1. RhPoAt [No. 12], two-dimensional (2D) nanosheet, 1 monolayer: rev-vdW-DF2 E_vac − E_CBM 3.9 eV
2. HfYP2, (11-20)-cut slab, ~8 Å thick, indexed on the ordered crystal's axes, outermost Y replaced by Dy: PBEsol density of electronic states g(E) within roughly 0.2 eV on either side of the Fermi level 1.184 states/eV per atom, spin polarization near EF -70.92 %, max. atomic spin moment ms 4.539 μ_B
3. AlGaSe3 [No. 36], two-dimensional (2D) nanosheet, 3L: HSE06+D3 cleavage energy 0.2 J/m^2
4. Zn9PdRh2 [No. 123], neutral Zn vacancy (VZn) (site 4 of 4), supercell size: 48 atoms: HSE06 density of electronic states g(E) within roughly 0.4 eV on either side of the Fermi level 0.325 states/eV per atom
5. Co6ZrSi6 [No. 191], (10-11) surface plane, t_film = 3.7 Å: PBEsol WF 4.9 eV
6. Sc2NS [P63/mmc], (11-20) surface, 5.0 Å film: r2SCAN surface energy σ 1.8 J/m^2
7. InYSe3 [No. 161], (11-20) surface plane, t_film = 3.5 Å: vdW-DF-C09 ionization energy 4.5 eV
8. SnV, (10-11)-cut slab, thickness ~8 Å, Ge replacing the outermost Sn atoms: r2SCAN (remark: doubtful) WF 4.4 eV
9. Al3GaInSb5 [No. 8]: LDA CBM effective mass 0.04 m₀
10. HfZrMoIr [F-43m], (110) surface, 6.9 Å film: TASK WF 3.9 eV
11. Ni4InSb [Cmcm], (110) surface, 10.9 Å film: r2SCAN density of electronic states g(E) within roughly 0.2 eV on either side of the Fermi level 0.670 states/eV per atom
12. ordered Sc0.5Al0.5N [No. 129], (110) surface plane, t_film = 10.8 Å: HSEsol E_vac − E_CBM 2.5 eV
13. Zn6Au3Ca2 [No. 189], (10-10) surface plane, t_film = 6.6 Å: HSE06 calculated energy band gap 0.0 eV
14. PdNb, (101)-cut slab, film thickness ~9 Å, {111}-oriented with respect to the parent cubic axes: HSE06 WF 4.6 eV
15. V3WSe8 [No. 8], two-dimensional (2D) nanosheet, 1 monolayer: r2SCAN+D3(BJ) formation enthalpy -0.7 eV/atom
16. NbZr2LaO8 [No. 5], neutral Zr vacancy (VZr) (4-fold site), supercell size: 24 atoms: PBEsol (remark: doubtful: the cell isn't fully relaxed) net spin magnetization integrated over the cell 4.002 μ_B, max. atomic spin moment ms 0.485 μ_B